Simulation summary

Within r2SCAN, a neutral Pt vacancy (next to 2 Pt, 8 Si and 4 W) in TiWPt2Si4 [P4/mmm] (32-atom cell) is found to have a mean outward relaxation of the nearest neighbours around the defect of -0.143 Å and a maximum displacement of a host atom from its unrelaxed position of 0.319 Å.

Within r2SCAN, Ru-site Ni in La5Ru2Au [#69] (1 of 8 replaced) is found to have a unit-cell edge length a of 11.10 Å, a length of lattice vector b of 11.20 Å, a cell length c of 14.14 Å, a mean dopant–neighbour distance over the 9 closest atoms of 3.025 Å and a ΔV_atom/V_atom of -0.259 %.

Within PBEsol+DMFT, Zr2ScIr6Co3 [#12] is found to have a calculated energy gap of 0.00 eV.

Within r2SCAN, Pd-site Au (6-fold site) in MgPd3O6 [#65] (1 of 12 replaced) is found to have a total magnetic moment per cell of 1 μB and a largest local magnetic moment (spin contribution) of 0.303 μB.